DFT results

Task: estimate the r2SCAN and PBEsol+U result for PdAlCr4S8 in I-4m2.
Answer: highest infrared-active longitudinal optical mode frequency 421 cm-1

Task: estimate the PBEsol+U result for Sr2Ir3O8 in C2/m.
Answer: highest infrared-active longitudinal optical mode frequency 615 cm-1

Q: What does r2SCAN and r2SCAN+rVV10 give for Ba5CaTe6 in C2/m?
A: The highest infrared-active longitudinal optical mode frequency is 162 cm-1.

Task: estimate the DFT (r2SCAN) result for BaSnF6 in R-3.
Answer: highest infrared-active longitudinal optical mode frequency 602 cm-1

Task: estimate the r2SCAN and r2SCAN+rVV10 result for Ga2Te3 (gallium(III) telluride) in I4_1md.
Answer: highest infrared-active longitudinal optical mode frequency 261 cm-1

Task: estimate the DFT (r2SCAN) result for CuMgVO4 in Cmcm.
Answer: highest infrared-active longitudinal optical mode frequency 903 cm-1

Task: estimate the DFT (r2SCAN) result for SrLa5F17 in P1.
Answer: highest infrared-active longitudinal optical mode frequency 458 cm-1

Q: What does DFT (r2SCAN) give for CsHIF7 in P-1?
A: The highest infrared-active longitudinal optical mode frequency is 2662 cm-1.